Simulation summary

Q: What does RPBE//rev-vdW-DF2 give for Ru(CH<sub>2</sub>C(CH)CH<sub>2</sub>) adsorbed on Al-terminated RuAl(100) (remark: the same calculation in rev-vdW-DF2 missed its lab check)?
A: The reaction energy of formation from solid ruthenium, gaseous CH<sub>4</sub> and gaseous H<sub>2</sub> is 5.78 eV.

Q: What does r2SCAN ΔSCF give for a Ga atom (with a share of the trapped electrons; neighbours O at 1.90, 1.92 and 1.93 Å; nearest metal Ga at 2.57 Å; 1.55 Å from the defect) at an O vacancy (charge 0; the missing O was bonded to 2 Ga and 1 Zn; nearest metals Ga at 1.5 Å, Ga at 1.8 Å, Zn at 2.7 Å, Ga at 3.4 Å and Zn at 3.5 Å) in amorphous phase of In-Ga-Zn-O with 1:3:2 cation stoichiometry (remark: not checked against measurements; a learned potential made the glass)?
A: The Ga 2p core-level shift (CLS) from the mean Ga binding energy in the pristine film is -0.27 eV.

Task: estimate the HSE06-D3(BJ)//r2SCAN+rVV10 result for the reaction GeH4(g) → GeH3* + H* (dissociative adsorption) at the two atoms of one dimer (bare Ge and bare Ge) on clean Si0.5Ge0.5(001)-2×1, strained to the lattice of Si (−2.0%) (2.36 nm² cell) (remark: r2SCAN+rVV10 missed its lab check on barriers; one random arrangement of the alloy).
Answer: ΔE‡ (from the adsorbed state) 0.71 eV, transition-state energy relative to the separated reactants 0.26 eV, energy barrier of the reverse step 2.00 eV and energetic span δE, max(E<sub>j</sub> − E<sub>i</sub>) with state j after state i 0.71 eV

Q: What does rev-vdW-DF2 give for the reaction Co(tmeda)Cl2* + H* → Co(tmeda)Cl* + HCl* on Al/Co-terminated CoAl(110) (tmeda: tetramethylethylenediamine) (remark: this method puts whole depositions too far uphill)?
A: The energy of reaction with all species adsorbed separately is 1.06 eV.

Q: What does r2SCAN+rVV10 give for EtCOOH adsorbed on α-cristobalite SiO2(101) with 4.9 single silanols per nm² (molecularly adsorbed at 0.61 per nm²)?
A: The min. d(H···O), H-bond with surface O-H as the donor is 1.70 Å, the largest C-O bond length change, adsorbed minus free molecule is -0.038 Å and the largest O-H bond length change, adsorbed minus free molecule is 0.022 Å.

Task: estimate the LAK result for N replacing O in amorphous Al<sub>2</sub>O<sub>3</sub> between molybdenum (110) electrodes (site in the amorphous Al<sub>2</sub>O<sub>3</sub> film with 3 Al bonds, 9.0 Å from the electrode's outermost plane at interface 1, 8.9×10¹³ cm⁻²) (remark: one site in one model; the defect moves or rebonds away from this site).
Answer: Bader electrons gained by the electrode from the defect -0.10 and Bader charge on N -2.42 e

Task: estimate the PBE0-D3(BJ) result for gaseous Hf(NMe2)3.
Answer: dipole moment μ 0.32 D, highest occupied molecular orbital eigenvalue, ε<sub>HOMO</sub> -4.00 eV, calculated frontier orbital energy gap 3.04 eV, zero-point vibrational energy (ZPVE) 639.5 kJ/mol, S°(298 K) 534 J/(mol K) and harmonic frequency of the strongest IR band 2971 cm^-1

Q: What does DD-r2SCAN give for interstitial H in ZnTe (lowest-energy structure taken separately for each charge) (remark: not checked against measurements)?
A: The transition level ε(+/−) measured from the VBM is 1.18 eV, the pressure coefficient of ε(+1/-1) − E<sub>V</sub> is -42 meV/GPa and the pressure dependence of the (+1/-1) level depth below E<sub>C</sub>, d(E<sub>C</sub> − E<sub>T</sub>)/dP is 147 meV/GPa.

Task: estimate the PBEsol result for polar orthorhombic (Pca21) Hf<sub>0.5</sub>Zr<sub>0.5</sub>O<sub>2</sub> with Sr on 6.25% of the cation sites and compensating vacancies on 3.12% of the O sites (mechanically free, single SQS configuration Hf<sub>15</sub>Zr<sub>15</sub>Sr<sub>2</sub>O<sub>62</sub>, uniform polarization flip, spacer layers turn polar and polar layers turn into spacers) (remark: not checked against measurements).
Answer: polarisation switching barrier 53.5 meV per formula unit, relative energy of the reversed state (initial state = 0, dopants not redistributed) 51.3 meV per formula unit and c-axis spontaneous polarization, half the polarization change on switching 42.6 μC/cm2

Task: estimate the HISS + one-dimensional multiphonon theory with HSE06 coupling result for Mn on Ga's site in InGaZnO4 (P2/m) (with its cations ordered, net spin 4 μB at charge 0 and 5 μB at charge -1) (remark: other routes probably dominate; such values missed their lab check badly, and real capture can be far faster).
Answer: direct multiphonon-emission cross section for valence-band hole capture at 300 K, q = -1 8.7e-21 cm²

Q: What does transition-state theory on r2SCAN+rVV10 give for the reaction MoOCl4 → MoOCl3* + Cl* at a full inhibitor layer of aniline (bound by aniline → C6H6N* + ½ H2; 2.6 per nm²), less one molecule per cell, on pristine Mo(110) (1.54 nm² slab cell, gas phase at 10 Pa) (remark: not checked against measurements; with estimated vibrations)?
A: The log10(ν / s⁻¹) of the reaction out of the adsorbed state at 400 °C is 13.2 and the log10(k/s⁻¹) from the adsorbed state at 400 °C is 11.4.

Q: What does PW6B95-D3(BJ)//ωB97X-D3(BJ) give for the gas-phase abstraction GeCl2 + H → GeCl + HCl?
A: The heat of reaction ΔH at 298 K is -18.8 kJ/mol.

Task: estimate the r2SCAN with spin–orbit coupling + Boltzmann transport with a constant relaxation time result for CaAu2 (Imma) (r2SCAN structure, axes a < b < c) (remark: the same calculation in r2SCAN missed its lab check on Hall coefficients for a constant mean free path).
Answer: ordinary low-field Hall coefficient R<sub>H</sub> for B ∥ a at 295 K (negative for electrons) -4.17 ×10⁻¹⁰ m³/C, ordinary Hall coefficient R<sub>0</sub> at 295 K in a weak field parallel to b (negative for electron-like carriers) -1.23 ×10⁻¹⁰ m³/C, low-field ordinary Hall coefficient R<sub>H</sub> at 295 K for B ∥ c -2.18 ×10⁻¹⁰ m³/C and ordinary Hall effect (OHE) coefficient averaged over orientations at 295 K (weak field, negative for electrons) -2.53 ×10⁻¹⁰ m³/C

Task: estimate the LDA result for t-phase Hf<sub>0.5</sub>Zr<sub>0.5</sub>O<sub>2</sub> (space group P42/nmc) with 12.5 cation% Lu and 12.5 cation% Nb (fully relaxed, single Hf<sub>12</sub>Zr<sub>12</sub>Lu<sub>4</sub>Nb<sub>4</sub>O<sub>64</sub> SQS) (remark: not checked against measurements).
Answer: min(a<sub>pc</sub>, b<sub>pc</sub>, c<sub>pc</sub>) 5.030 Å, second-longest pseudocubic lattice parameter 5.047 Å and longest edge of the pseudocubic cell 5.102 Å

Task: estimate the rev-vdW-DF2 result for MoOCl on Si-terminated tetragonal MoSi<sub>2</sub>(112) (remark: this method missed its lab check).
Answer: ΔE<sub>ads</sub> (negative for stable adsorption) -5.70 eV and energy of formation from Mo(s), HCl(g), H<sub>2</sub>O(g) and H<sub>2</sub>(g) -2.25 eV

Task: estimate the r2SCAN+rVV10 result for SiH3Cl adsorbed on bare cubic TaN(100), distorted (coverage 0.65 per nm², intact) (remark: partly dissociated, with a bond stretched by over 18%; distant slab atoms move, so it may depend on the cell's size; the thin slab distorts; the surface is metastable, as it has a lower form; at best metastable, as a reacted form is lower in r2SCAN+rVV10).
Answer: slab deformation energy 0.56 eV, adsorbate contribution to the deformation energy 3.44 eV, adsorbate-surface interaction energy E<sub>int</sub> at the adsorbed geometry -5.54 eV, ΔE<sub>c</sub>,nl on adsorption (nonlocal dispersion term) -0.33 eV, zero-point energy change upon adsorption (ΔZPE) -0.03 eV and largest harmonic wavenumber of the adsorbed species 1521 cm^-1

Q: What does rev-vdW-DF2 give for substitutional Br at the Si site 4.4 Å below the Co/Si-terminated CoSi(100) surface (remark: this method missed its lab check on pure metals; the clean slab may be magnetic)?
A: The formation energy of substitutional Br on the Si site relative to HBr(g) − 1/2 H<sub>2</sub>(g) and Si(s) is 5.03 eV.

Q: What does r2SCAN+rVV10 give for the etch step (*NH)2(*O)SiF + HF(g) + H2O(g) → (*NH)(*O)SiF2 + *NH2 + H2O(g) (HF breaking the Si-N back bond, with H2O as the proton's relay) on amorphous Si2N2O with 1.7 NH2, 3.4 OH and 3.4 NH per nm² (at the Si that starts bonded to F at 1.59, O at 1.64, N at 1.69 and N at 1.71 Å, whose 1.71 Å bond breaks, 1.18 nm² cell) (remark: one patch of a glass that a learned potential made; one site of one small amorphous model; the surface is metastable, as it has a lower form)?
A: The vacuum-aligned HOMO level of the starting slab is -5.53 eV, the lowest unoccupied orbital energy of the initial slab on the absolute vacuum scale is -1.09 eV, the difference in outward supercell dipole between the transition state and the starting surface (TS minus surface) is -0.10 e Å and the q<sub>Hirshfeld</sub>(reacting N, TS) is -0.28 e.

Q: What does r2SCAN+rVV10 give for the band of the torsion of SiH2 bonded to Si (mixed with the rock of SiH2 bonded to Ge and Si; Ge-Si stretch of SiH2 bonded to Ge and Si; the higher in wavenumber of 2 such; one mode per cell) at the reacting site after the step Si2H6(g) → Si2H5* + H* (at the two atoms of one dimer (bare Si and bare Ge)) on Si(001)-2×1 surface without adsorbates (cell area 2.4 nm²) (remark: not checked against measurements; this method's intensities are noisy on Si and Ge, and weak ones by twofold or more; the product may have lower forms)?
A: The IR intensity per cell from the dynamic dipole normal to the surface is 0.6 km/mol.

Q: What does ωB97M-V//ωB97X-D3(BJ) give for a ligand-exchange intermediate for MoO2F2(g) + AlCl3(g) → MoO2ClF(g) + AlCl2F(g) (total spin 0, having both the existing and the new bonds) (remark: not checked against measurements)?
A: The ΔH_298 with respect to the isolated reactants is -101.7 kJ/mol.

Q: What does optB88-vdW//r2SCAN+rVV10 give for acetic acid adsorbed on bare W(110) (1.13 nm² cell) (remark: not checked against measurements; the adsorbed molecule has a nearly broken bond)?
A: The molecular adsorption energy, E(surface + molecule) − E(surface) − E(molecule) is -1.83 eV.

Q: What does harmonic transition-state theory on rev-vdW-DF2 give for the reaction CH3CH2C(O)CHCHCHCH* → CH3CHC(O)CHCHCHCH* + H* on Ni(111) (remark: this method missed its lab check on barriers)?
A: The log10 of the forward rate coefficient in s⁻¹ at 200 °C is 9.7, the log10 of the forward rate coefficient in s⁻¹ at 300 °C is 10.3 and the log10 of the forward rate coefficient in s⁻¹ at 400 °C is 10.6.

Task: estimate the r2SCAN on r2SCAN+rVV10 geometries result for a surface N atom (bonded to 2 H and Si, and to Mg of the adsorbate; level with the adsorbate-free surface's top heavy atom; one of 2 alike) beside the adsorbed product of the step N-H* + MgCp2 → N-Mg(C5H5)* + CpH on Si<sub>3</sub>N<sub>4</sub>(0001) (β phase, NH<sub>2</sub>: 6.0 nm⁻², NH: 6.0 nm⁻²) (adsorption density 0.67 nm⁻²) (remark: the product may have lower forms).
Answer: ground-state q<sub>Bader</sub>(N) -1.67 e, QTAIM charge of N in the presence of the core hole, including the hole's charge -1.46 e and range of initial-state N 1s core-level shifts among like atoms (max − min) 0.16 eV

Task: estimate the harmonic transition-state theory on RPBE//rev-vdW-DF2 result for the reaction Ti(N(CH3)2)Cp(NH)* → TiCp(NH)* + N(CH3)2* on N/Ti-terminated TiN(100).
Answer: log10 of the forward rate coefficient in s⁻¹ at 200 °C -3.8, log10 of the forward rate coefficient in s⁻¹ at 300 °C -0.8, log10 of the forward rate coefficient in s⁻¹ at 400 °C 1.4 and log₁₀(k_−1/s⁻¹), reverse step, per site with θ = 1 for each reacting adsorbate, T = 300 °C 3.9

Q: What does r²SCAN give for Ru on the Al site at the Σ3 (112)[1-10] symmetric tilt grain boundary of CsCl-type NiAl (solute coverage 2.49 atoms/nm²) (remark: a lower, rearranged form isn't counted; the solute changed the boundary's structure)?
A: The minimum Ru-Al distance is 2.43 Å, the minimum Ru-Ni distance is 2.56 Å, the net Bader charge of the Ru solute atom is -1.50 e and the change in grain boundary normal expansion with respect to the clean boundary is 0.00 Å.

Q: What does PBEsol on rescaled r2SCAN geometries give for Ru (P6<sub>3</sub>/mmc) (remark: not checked against measurements)?
A: The bulk Sharvin conductance per unit area in the [0001] direction at 300 K is 1.69 ×10¹⁵ S/m².

Q: What does PBEsol on HSE06 geometries give for a Ta dopant on a Hf site in monoclinic HfO<sub>2</sub> (P2<sub>1</sub>/c) (charge 0, spin 1/2, about C1 symmetry, nucleus: O with 2 Hf at 2.04 to 2.14 Å and 1 Ta at 2.05 Å, 2.05 Å from the atom with the most spin) (remark: the sign means little, as η is near 1)?
A: The C<sub>Q</sub>(¹⁷O) is -1.32 MHz.

Task: estimate the r2SCAN-D4//ωB97X-D3(BJ) result for the gas-phase dissociative ionization e⁻ + Ta(NEt)Cl3 → Ta(NEt)Cl2⁺ + Cl + 2 e⁻ (remark: not checked against measurements).
Answer: thermochemical onset at 0 K 12.67 eV

Q: What does r2SCAN+rVV10 give for single Cr adatom on a free-standing pristine 1T-TiS<sub>2</sub> monolayer (at its adsorption site) (remark: the spin state depends on the k-mesh)?
A: The Hirshfeld-partitioned spin magnetization on Cr is 3.78 μB and the spin moment of the whole cell (N↑ − N↓) is 4.94 μB.

Q: What does r²SCAN give for a Si dangling bond (backed by three O) with added NH2 near the interface of SiO2 on the polar faces of 4H-SiC (depth 4.6 Å from interface 1 into amorphous SiO<sub>2</sub>, 4H-SiC Si face (0001)) (remark: one site in one model; this method missed its lab check)?
A: The equilibrium N-H bond length, charge state 0 is 1.006 Å, the harmonic ν(N-H) at charge state 0 is 3633 cm^-1, the anharmonic N-H stretch LVM frequency, charge state 0 is 3494 cm^-1, the harmonic N–deuterium stretch wavenumber, q = 0 is 2654 cm^-1 and the anharmonically corrected N-D stretch wavenumber for charge state 0 is 2580 cm^-1.

Q: What does HSE06 give for magnesium adatom on free-standing monolayer hexagonal BN (remark: lacks dispersion, which matters here; not checked against measurements)?
A: The binding energy of the free neutral atom to the sheet (positive if bound) is 0.02 eV.

Q: What does r2SCAN on HSE06 geometries give for a complex of the In vacancy and a Sn dopant on an In site in bixbyite In<sub>2</sub>O<sub>3</sub> (charge -1, spin 1/2, on the In site with 6 O at a mean 2.18 Å and the In site with 6 O at a mean 2.19 Å, about C1 symmetry, nucleus: In with 6 O at 2.16 to 2.20 Å, 2.2 Å from the atom with the most spin) (remark: this charge is never the stable one; the isotropic part lacks core polarization)?
A: The isotropic part of the ¹¹⁵In hyperfine interaction is -169 MHz and the axial hyperfine parameter b for indium-115 (with A∥ = a + 2b) is -0.50 MHz.